Computed values

Calculations on the reaction O-H* + SiCl4 → O-SiCl3* + HCl on amorphous SiO2 with 4.1 OH/nm² (1.45 nm² surface unit cell, gas-phase pressure of 10 Pa) with transition-state theory on r²SCAN+rVV10 (remark: this method missed its lab check on sticking probabilities; one patch of a glass that a learned potential made; the adsorbed and transition states count from slightly different forms of the surface; the slab has a lower form) yield a lg(r_net / s⁻¹) per site, competing pathways excluded, T = 150 °C of -7.0, a lg(r_net / s⁻¹) per site, competing pathways excluded, T = 250 °C of -5.8, a lg(r_net / s⁻¹) per site, competing pathways excluded, T = 350 °C of -4.9 and a lg(r_net / s⁻¹) per site, competing pathways excluded, T = 450 °C of -4.3.